formula, space group, system, method, remark, result
Ge(100)-(2×1) surface with every surface dimer terminated by one Cl per atom, -, "etch step (*Ge)GeCl3 + Cl(g) → *Ge• + GeCl4(g) (Cl• breaking the last Ge-Ge back bond; once the site has reacted with 2 Cl2), periodic surface cell, 1.28 nm² in area", rev-vdW-DF2//r²SCAN+rVV10, not checked against measurements; includes the strain of a crowded layer; without the halogen atom's spin-orbit coupling, "adsorption energy before reaction (negative if bound) -0.44 eV; overall reaction energy, separated reactants to separated products -3.14 eV; reaction energy with products still adsorbed, relative to the separated reactants -3.45 eV"
GaN, -, "defect pair of a substitutional Mg impurity at the Ga site and an interstitial H atom, ground-state structure at each charge state q", DD-r²SCAN, not checked against measurements, "minimum principal component of the elastic dipole tensor for q = 0 (positive = expansive) 4.3 eV; intermediate principal elastic dipole component, charge 0 (sign convention: positive = expansive) 8.6 eV; largest principal value of the elastic dipole tensor in charge state 0 (positive for lattice expansion) 9.4 eV"
a-InGaZnO4 with a surface OH coverage of 6.9 per nm², -, "reaction Hf(NMe2)4 → Hf(NMe2)3* + NMe2* (Hf(NMe2)4 = tetrakis(dimethylamido)hafnium), 1.16 nm² of surface per supercell", r²SCAN+rVV10, not checked against measurements; one patch of a glass that a learned potential made; the slab has a lower form, ΔE_r for forming the adsorbed products from the non-interacting reactants -1.89 eV
Cp-covered NiSi2(111) surface terminated by Si, -, slab area 1.54 × 10⁻¹⁴ cm² per cell, optB88-vdW//rev-vdW-DF2, not checked against measurements; lies above a mixture of thinner and denser layers in rev-vdW-DF2, "adlayer formation energy per adsorbate at 3.3/nm², with gaseous CH4 and H2 as reference states 5.39 eV; adlayer formation energy per adsorbate at 4.6/nm², with gaseous CH4 and H2 as reference states 5.67 eV"
amorphous ternary oxide containing indium and zinc in a mole ratio of 5 to 1, -, "O atom (bonded to 2 In and 1 Zn; 2.73 Å from the defect) at interstitial H (charge +1; as a hydroxyl; nearest metals In at 2.4 Å, Zn at 2.5 Å, In at 2.6 Å, Zn at 2.9 Å and In at 3.2 Å)", HSE06 on r²SCAN geometries, "such values missed their lab check; a learned potential made the glass; the sign means little, as η is near 1", ¹⁷O quadrupolar coupling constant C_Q -4.85 MHz
amorphous Ta2O5 with 4.7 OH per nm², -, "reaction O-H* + HfCp2Cl2 → O-Hf(C5H5)Cl2* + CpH (HfCp2Cl2 = dichlorobis(cyclopentadienyl)hafnium), 1.27 nm² cell", optB88-vdW//r²SCAN+rVV10, r2SCAN+rVV10 missed its lab check on barriers; one patch of a glass that a learned potential made; the slab has a lower form, E_a from the adsorbed state 1.01 eV; TS energy relative to separated reactants -0.57 eV
2H-WSe2, P63/mmc, Ag on W's site, DFT-HSE06, a lower state may be missing, 300 K emission peak width (FWHM) for capture of a CBM electron by the 0 charge state 0.18 eV
interstitial H near the interface of SiO2 on Si0.75Ge0.25(001) strained to Si, -, "8.3 Å into the Si0.75Ge0.25 from interface 1, bonded to 1 Ge + 1 Si at charge +1, bonded to 1 Si at charge -1", TASK, one site in one model; the same calculation in HSE06 missed its lab check, effective U for charge state 0 -0.30 eV
tetragonal BaTiO3, #99, "substitutional Cl impurity at the O site, at the 1b Wyckoff position with 2 Ti nearest neighbours, average distance 2.05 Å", DFT-HSE06, the perfect host is probably unstable at 0 K, "nearest-neighbour Cl–Ti distance, charge state +1 2.38 Å; magnitude of the Cl displacement from its lattice site for defect charge +1 0.09 Å; nearest-neighbour Cl–Ti distance, charge state 0 2.39 Å; magnitude of the Cl displacement from its lattice site for defect charge 0 0.10 Å"
amorphous oxide with a metal composition of In:Ga:Zn = 2:1:1, -, O atom (of those within 4 Å) whose 1s level changes most at an O vacancy holding one H (charge +1), HSE06 ΔSCF on r²SCAN geometries, "not checked against measurements; a learned potential made the glass; without the cell's charged background, about 0.2 eV higher per unit of positive charge; some sites include a lasting rearrangement of the glass", "mean shift in O 1s core-electron binding energy (ΔCEBE) across 20 sites, measured from the oxygen average in the defect-free film 0.30 eV; lowest of 20 site-resolved oxygen 1s binding-energy shifts, with the oxygen mean in the defect-free film taken as zero -0.56 eV; shift in O 1s core-electron binding energy (ΔCEBE) from the O average of the film without defects, maximum of 20 sites 0.88 eV; average O 1s chemical shift for oxygen bonded to 2 In, 1 Ga and 1 Zn (4 sites, relative to the mean oxygen binding energy in the defect-free film) 0.24 eV; average O 1s BE shift for the 3 sites with 2 In and 2 Zn nearest neighbors (vs. the O mean in the defect-free film) 0.33 eV; average O 1s BE shift for the 4 sites with 3 In and 1 Ga nearest neighbors (vs. the O mean in the defect-free film) 0.53 eV"
reaction between surface-bound Al(CH3) and H that leaves Al and CH4 adsorbed on the (10-15) plane of ruthenium, -, -, rev-vdW-DF2, -, "TS Al···C distance (bond cleavage) 2.15 Å; C-H bond length in the transition state (forming bond) 1.52 Å; imaginary frequency of the transition state (magnitude, rigid slab) 1253 cm-1; net adsorbate charge at the transition state from Bader analysis 1.20 e; ZPE difference between transition state and initial state -0.04 eV"
α-quartz SiO2(0001) with a geminal silanol density of 9.7 nm⁻², -, "etch step (*O)2Si(OH)2 + H2O(g) + NH3(g) → (*O)Si(OH)3 + *OH + NH3(g) (H2O breaking the Si-O back bond, with NH3 as the proton's relay), simulation box with 1.44 nm² in-plane area", rev-vdW-DF2//r²SCAN+rVV10, not checked against measurements; a better way to the gas may need less, desorption energy of the gas-phase product 0.40 eV
wurtzite-type AlN with magnesium substituted on 25% and hafnium on 25% of the cation sites, -, "unstressed single-domain crystal, disorder represented by a single Al24Mg12Hf12N48 quasirandom cell", DFT (LDA), "the same calculation in r2SCAN+rVV10 missed its lab check; uncertain, as one strain is very soft", piezoelectric strain constant d33 84.6 pm/V; piezoelectric strain constant d31 -29.4 pm/V; piezoelectric strain constant d15 -2.6 pm/V
"Pd adatom on freestanding pristine 1H-WSe2 monolayer, biaxially stretched by 4%", -, -, rev-vdW-DF2 on r²SCAN+rVV10 geometries, the same calculation in r2SCAN+rVV10 missed its lab check, "adsorption energy at the most stable site, relative to the isolated atom (positive = bound) 2.23 eV; energy of the transition state for crossing the sheet, with the free atom as zero -0.01 eV"
4H-SiC, -, "defect pair of a substitutional Ge impurity at the Si site and an interstitial H atom, 4H polytype, charge 0, spin 1/2, on the quasi-cubic site of Si, about Cs symmetry, nucleus: H with 3 Si at 1.93 to 1.95 Å and 3 C at 2.09 to 2.12 Å, part of the defect and with the most spin", r²SCAN on HSE06 geometries, this charge is never the stable one, A_iso(¹H) 1066 MHz; T(¹H) (A∥ = A_iso + 2T) -0.47 MHz; net spin within the atom's Voronoi cell 0.470 electrons
CHC adsorbed on Si/Ti-terminated Ti5Si3(0001), -, slab area 1.44 × 10⁻¹⁴ cm² per cell, rev-vdW-DF2, not checked against measurements, "adlayer formation energy per adsorbate at 4.2/nm², with gaseous CH4 and H2 as reference states 2.03 eV"
gas-phase reaction Al(CH3CH(CH2)CH3)2F → Al(CH3CH(CH2)CH3)2 + F, -, -, RPBE//PBE0-D3(BJ), not checked against measurements, ΔH_r(T = 298 K) 632.4 kJ/mol
non-crystalline Si3N4 with 4.3 surface NH2 and 4.3 surface NH per square nanometer, -, "reaction N-H* + Hf(NMe2)4 → N-Hf(NMe2)3* + HNMe2 (Hf(NMe2)4 = tetrakis(dimethylamido)hafnium) at a full inhibitor layer of butanoic acid (bound by nPrCOOH + NH2* → C4H7O2* + NH3; 4.3 per nm²), 1.16 nm² surface unit cell, gas-phase pressure of 10 Pa", transition-state theory on rev-vdW-DF2//r²SCAN+rVV10, "not checked against measurements; from a constrained structure, not a true saddle; its edge-sharing tetrahedra may be unusually reactive; one patch of a glass that a learned potential made; the final products' energy is unknown; the slab has a lower form; with estimated vibrations", "log10 of net reaction events per site per second at 150 °C, disregarding competing reactions -61.0; log10 of net reaction events per site per second at 250 °C, disregarding competing reactions -50.6; log10 of net reaction events per site per second at 350 °C, disregarding competing reactions -43.6"
"aqueous Si–O hydrolysis (cluster: Si(OSiH3)2(OCH3)-OSiH3, model for: SiO2, reagent: H2O, assisting species: H3PO4)", -, "3 additional explicit water molecules, 1 M etchant, associative mechanism", ωB97M-V/C-PCM//B3LYP-D4, this method missed its lab check, "Gibbs free energy of the third intermediate (adduct) relative to the separated reactants at 25 °C 72.1 kJ/mol; Gibbs energy of the fourth transition state relative to the separated reactants (Si-O breaks and 3 H transfers, 25 °C) 123.5 kJ/mol; Gibbs energy ΔG of the post-reactive complex relative to the reactants at infinite separation (25 °C) 44.3 kJ/mol"
adlayer of atomic Si on Si-terminated hexagonal MoSi2(10-11), -, slab area 1.07 × 10⁻¹⁴ cm² per cell, rev-vdW-DF2, -, work function for an areal density of 7.5 adsorbates per nm² 4.85 eV; average Bader charge per adsorbate at a coverage of 7.5 nm⁻² 0.05 e; work function for an areal density of 9.4 adsorbates per nm² 4.85 eV; average Bader charge per adsorbate at a coverage of 9.4 nm⁻² 0.05 e; work function for an areal density of 11.2 adsorbates per nm² 4.74 eV; average Bader charge per adsorbate at a coverage of 11.2 nm⁻² 0.05 e
Σ83 (735)[11-2] symmetric tilt grain boundary in rock-salt TiN, -, -, DFT-PBEsol, not checked against measurements, work of separation per unit area 3.27 J/m2
the reaction RhCl(PF3)* → Rh(PF3)* + Cl* on Al/Rh-terminated RhAl(110), -, -, optB88-vdW//rev-vdW-DF2, the same calculation in rev-vdW-DF2 missed its lab check; the saddle has no imaginary mode on a rigid slab, reaction barrier measured from the adsorbed reactant 0.32 eV
gaseous GaCl2H in the saturated vapor over solid Ga2Cl4H2, -, C2/c molecular crystal with 2 formula units in the primitive unit cell, PBE0-D4//rev-vdW-DF2, the same calculation in rev-vdW-DF2 missed its lab check on differences between like compounds; melting and decomposition are ignored; a very soft mode may overstate the entropy and pressure, amount fraction at the temperature at which the equilibrium vapour pressure is 1 Torr 0.020
ordered In0.125Al0.875N, #8, "substitutional Fe impurity at the In site, atomically ordered alloy", DFT-r2SCAN, -, "Q_Bader(Fe), q = +1 1.54 e; Q_Bader(Fe), q = 0 1.51 e; Q_Bader(Fe), q = -1 1.16 e"
a-Al2O3 with a surface OH coverage of 7.2 per nm², -, "reaction nPrCOOH → C4H7O2* + H* (nPrCOOH = butanoic acid), 1.11 nm² surface unit cell, gas-phase pressure of 10 Pa", transition-state theory on r²SCAN+rVV10, "this method missed its lab check on sticking probabilities; one patch of a glass that a learned potential made; other bonds change too; the product can fall back, so it assumes a further step that takes 1 s; the slab has a lower form", "log10 of net reaction events per site per second at 150 °C, disregarding competing reactions 1.2; log10 of net reaction events per site per second at 250 °C, disregarding competing reactions 0.6; log10 of net reaction events per site per second at 350 °C, disregarding competing reactions -1.6; log10 of net reaction events per site per second at 450 °C, disregarding competing reactions -3.4"
the gas-phase reaction SnH3(NEt2) → SnH4 + EtN=CHMe, -, -, r²SCAN-D4//PBE0-D3(BJ), not checked against measurements, 298 K reaction enthalpy 56.0 kJ/mol
the gas-phase dissociation SnClI3⁺ → SnClI2⁺ + I, -, -, ωB97M-V//ωB97X-D3(BJ), not checked against measurements, dissociation energy at 0 K 0.82 eV
Ge-doped rocksalt Al0.67Sc0.33N with Ge on 18.8% of cation sites and charge-compensating cation vacancies on 6.25%, -, "σ = 0, single SQS configuration, Al20Sc16Ge9N48", r²SCAN+rVV10, not checked against measurements, unit-cell parameter a 4.254 Å
freestanding 1T-HfSe2 monolayer with one Sb adatom, -, -, DFT-HSE06, not checked against measurements, formation energy for q = 0 with μ_Sb = E(bulk Sb) 2.21 eV
SiI3N(C(CH3)(NCH3))(CH3) adsorbed on Co/Si-terminated CoSi(100), -, -, rev-vdW-DF2, "this method missed its lab check; a lower, chelated state may have been missed; some starts fell apart, so it may be short-lived", "chemisorption or physisorption energy (negative if bound) -2.00 eV; formation energy, gas references CH4, NH3, SiH4, HI and H2 -0.17 eV"
"MeOH adsorbed on fluorinated bixbyite Y2O3(111), with 3.1 bridging F per nm²", -, "intact molecule, surface coverage 0.52 nm^-2", rev-vdW-DF2//r²SCAN+rVV10, not checked against measurements, "E_slab+ads − E_slab − E_ads,free -1.10 eV"
V_O near the interface of m-HfO2 (001) over amorphous SiO2, -, "6.0 Å into the amorphous SiO2 from interface 1, total charge 0, reaction: Si-Si + a free H atom → Si• + H-Si, or a bridge of H", LC-ωPBE, one path at one site in one model; not checked against measurements, energy of the initial state relative to the neutral site alone and a free H atom 0.06 eV; energy of the transition state relative to the neutral site alone and a free H atom 0.15 eV; energy of the final state relative to the neutral site alone and a free H atom -0.51 eV